## Cs₆GaBAs₄ [C2]
PBEsol+D3(BJ) results
energy of mixing from Cs3BAs2 and Cs3GaAs2 in the C2/c structure: 8.971 meV/atom